Computed values

CCSD(T)//ωB97X-D3(BJ) predicts that the H⁻ + BH2·THF channel in gas-phase DEA to the adduct BH3·THF (thf: tetrahydrofuran) (remark: not checked against measurements) has a thermochemical threshold Eth(0 K) of 3.61 eV.

r2SCAN-D4//ωB97X-D3(BJ) gives the polar dissociation of gaseous TiCl3(NSi2H6) under electron impact (negative ion: TiCl3⁻, positive ion: rearranged NSi2H6⁺) (remark: not checked against measurements) a thermochemical threshold Eth(0 K) of 8.00 eV.

PBE0-D3(BJ)//ωB97X-D3(BJ) gives the gas-phase dissociative electron attachment e⁻ + Si(NMe2)3(OMe) → Si(NMe2)3 + OCH3⁻ (remark: not checked against measurements) a thermochemical threshold Eth(0 K) of 3.49 eV.

CCSD(T)//ωB97X-D3(BJ) gives the ionizing electron–GaF(OH)2 collision in the gas phase that yields the GaF(OH) cation, a neutral OH fragment and 2 free electrons (remark: not checked against measurements) a thermochemical threshold Eth(0 K) of 12.87 eV.

B2GP-PLYP-D3(BJ)//ωB97X-D3(BJ) gives the electron-induced heterolytic cleavage YBr2 → YBr⁺ + Br⁻ in the gas phase (remark: not checked against measurements) a thermochemical threshold Eth(0 K) of 7.61 eV.

r2SCAN-D4//ωB97X-D3(BJ) predicts that dissociative electron capture by gaseous SiHBrI2 to give SiHBrI⁻ and atomic iodine (remark: not checked against measurements) has a thermochemical threshold Eth(0 K) of 0.41 eV.

B2GP-PLYP-D3(BJ)//ωB97X-D3(BJ) gives the gas-phase dissociative ionization e⁻ + SnH3(OSiMe3) → SnH2(OSiMe3)⁺ (rearranged) + H + 2 e⁻ (remark: not checked against measurements) a thermochemical threshold Eth(0 K) of 9.41 eV.

r2SCAN-D4//ωB97X-D3(BJ) predicts that the gas-phase dissociative electron attachment e⁻ + SnCl2(OMe2) → SnCl(OMe2) + Cl⁻ (remark: not checked against measurements) has a thermochemical threshold Eth(0 K) of 0.57 eV.